Dy2PtAl4Si2 in I4/mmm, (001) surface by r2SCAN meta-GGA → work function Φ 2.6 eV
PtGeSe in Pca21 by HSE06 hybrid DFT → theoretical minimum direct energy gap 1.54 eV, theoretical band gap with SOC 0.91 eV
Cd$_2$ZnSe$_3$ in No. 44 by r2SCANh → enthalpy of formation -0.8 eV per atom
barium thiocyanate in No. 15 by r2SCAN+rVV10 → calculated density 2.89 g cm⁻³, E$_{hull}$ (compound itself excluded from the hull) 144 meV per atom, atomization energy per atom 5.37 eV per atom
Mg$_2$AuInTe$_4$ in No. 121 by r2SCAN+rVV10 → enthalpy of formation -0.6 eV per atom
La$_5$CuBi$_3$ in No. 193 by r2SCAN meta-GGA (remark: the magnetic order is undecided) → largest site-resolved magnetic moment 0.35 μ_B, saturation magnetisation μ_0M_s 0.11 T, abs((N_↑ − N_↓)/(N_↑ + N_↓)) at E$_F$ 5 %
NiSbO$_4$ in No. 109 by r2SCAN meta-GGA → calculated density 6.44 g cm⁻³, E$_{hull}$ (compound itself excluded from the hull) 30 meV per atom, atomization energy per atom 4.43 eV per atom, density of states at the Fermi energy 0.07 per eV per atom
La$_4$Au in No. 87 by DFT (PBEsol) → volume 31 Å³/atom
Y$_4$OSe$_3$ in No. 139 by r2SCAN meta-GGA → B$_0$ 85 GPa
BiCoC$_3$O$_3$ in No. 141 by HSE06 hybrid DFT → theoretical minimum direct energy gap 2.33 eV
α-MgCl2 in R-3m, no spin by r2SCAN meta-GGA → theoretical band gap E$_g$ 6.5 eV; vs measured: MgCl2 (R-3m): band gap = 9.2 eV
(312)-oriented Zn$_5$Te$_4$Se surface in No. 82 by r2SCAN+rVV10 → specific surface energy 0.5 J m-2
Ag$_9$Ge$_2$O$_8$(NO$_3$) in No. 1, (01$\bar{1}$) slab by r2SCAN meta-GGA (remark: may be polar) → specific surface energy 0.5 J m-2
α-tin monosulfide in No. 62, temperature: 300, carriers: holes, doping: 19 by phonons at Γ and the response to a field (r2SCAN+rVV10) → total (electronic + ionic) dielectric constant passed to AMSET 27.6, ħω_po 32 meV
Cu$_2$CdSiSe$_4$ in No. 31 by r2SCAN meta-GGA → electronic part of the relative permittivity at the r²SCAN level 7.97
K$_2$Zn$_5$As$_4$ in No. 63 by r2SCAN meta-GGA → theoretical band gap E$_g$ 0.6 eV